When zirconium silver oxide (ZrAg5O3) (P31m, no. 157) is calculated with DFT-HSE06, the density of states within about 0.2 eV of the Fermi level is 0.123 states/eV per atom.
We ran DFT-r2SCAN on Cu2AsTe (P-6m2, no. 187) and found that its density of states within about 0.2 eV of the Fermi level is 0.471 states/eV per atom, its mean Fermi velocity is 7.519 10⁵ m/s, its Drude plasma energy (mean over directions) is 7.316 eV, its Drude plasma energy (in the basal plane) is 6.822 eV, its Drude plasma energy (along c) is 8.213 eV and its resistivity times mean free path, ρλ (mean over directions) is 8.666 10⁻¹⁶ Ω m².
When the Nb-Au compound NbAu4 (I4/m, no. 87) is calculated with DFT-HSE06, the density of states within about 0.2 eV of the Fermi level is 0.598 states/eV per atom.
When zirconium niobium carbide (Zr2Nb4C3) (P-3m1, no. 164) is calculated with LDA (VWN), the density of states within about 0.2 eV of the Fermi level is 0.839 states/eV per atom.
We ran TM on the Ti-W compound TiW4 (R-3m, no. 166) (using the TiTa4 cell parameters) and found that its density of states within about 0.2 eV of the Fermi level is 0.623 states/eV per atom.
When MgV4AlC2 (P-6m2) is calculated with DFT-r2SCAN, the density of states within about 0.2 eV of the Fermi level is 0.596 states/eV per atom.
When CoPt2Ni (P4/mmm) is calculated with DFT-PBEsol, the density of states within about 0.2 eV of the Fermi level is 1.257 states/eV per atom, the mean Fermi velocity is 3.253 10⁵ m/s, the spin polarisation near the Fermi level is -62.59 % and the largest spin moment on one atom is 1.935 μB.
When PtIr (Pmmn) is calculated with DFT-HSE06, the density of states within about 0.2 eV of the Fermi level is 0.765 states/eV per atom and the mean Fermi velocity is 5.166 10⁵ m/s.
We ran DFT-HSE06 on Mg4PdAl (I422) and found that its density of states within about 0.2 eV of the Fermi level is 0.281 states/eV per atom.
When the Cd-Ga compound Cd3Ga2 (P-3m1, no. 164) is calculated with DFT-HSE06, the density of states within about 0.2 eV of the Fermi level is 0.258 states/eV per atom, the elastic constant C11 is 47.50 GPa, the elastic constant C12 is 42.02 GPa, the elastic constant C13 is 38.98 GPa, the elastic constant C33 is 46.42 GPa and the elastic constant C44 is -4.60 GPa.
When the Ir-In compound IrIn2 (Fm-3m, no. 225) is calculated with DFT-r2SCAN, the density of states within about 0.2 eV of the Fermi level is 0.468 states/eV per atom, the mean Fermi velocity is 8.684 10⁵ m/s, the Drude plasma energy (mean over directions) is 6.966 eV and the resistivity times mean free path, ρλ (mean over directions) is 9.769 10⁻¹⁶ Ω m².
We ran DFT (LDA) on HfGeN2O (I4mm, no. 107) (using the HfZrN2O cell parameters) and found that its density of states within about 0.2 eV of the Fermi level is 0.064 states/eV per atom.